Q: What does DFT (LDA) give for MnAu2Al in Fm-3m?
A: The density of states within about 0.2 eV of the Fermi energy is 0.396 states/eV per atom, the average vF is 7.802 10⁵ m/s, the spin polarization near the Fermi level is -22.70 % and the largest single-site spin moment (m_max) is 3.617 μ_B.

Task: estimate the PBE+D3(BJ) result for ZrS2 in P-3m1 (at 3 GPa).
Answer: computed lowest direct band-gap energy E_dir 1.204 eV

Task: estimate the rev-vdW-DF2 result for BN in P-6m2 (under uniaxial strain of +1% in the [11-20] direction).
Answer: lowest Γ-point phonon frequency excluding acoustic modes (imaginary reported as negative) 49.06 cm⁻¹

Task: estimate the WC result for L12 Pt3Ni.
Answer: density of states within about 0.4 eV of the Fermi energy 1.490 states/eV per atom and largest single-site spin moment (m_max) 0.805 μ_B

Task: estimate the DFT-PBE result for Hf2CaBaO6 in P4/mmm (at the lattice parameters of BaCaTi2O6).
Answer: computed lowest direct band-gap energy E_dir 4.080 eV

Task: estimate the DFT-PBE result for TiO2 in P6222.
Answer: computed lowest direct band-gap energy E_dir 3.390 eV
In experiments on TiO2 (anatase, I41/amd), the smallest direct gap is 3.5 eV.

Task: estimate the PBE+D3(BJ) result for CsSb2Se4 in P-1 (+2% equibiaxial strain in (001)).
Answer: volume per atom 31 Å³ per atom

Task: estimate the optB88-vdW result for cubic TiLaO3.
Answer: density of states within about 0.2 eV of the Fermi energy 0.433 states/eV per atom

Q: What does GLLB-SC give for In3GaSe3S in P3m1 (-0.5% biaxial strain in the (0001) plane)?
A: The me* is 0.13 m₀.

Task: estimate the DFT-PBEsol result for Sn4Cu2AuCo in P3m1.
Answer: density of states within about 0.2 eV of the Fermi energy 0.414 states/eV per atom

Q: What does MACE-MPA-0 (machine-learned potential) give for PbCsI2Br in Pmmm (initially P21/m)?
A: The formation energy per atom is -1.2 eV/atom.

Q: What does rVV10 give for GaB3N2P2 in Pmm2?
A: The hole eff. mass (directional harmonic avg.) is 0.419 m₀.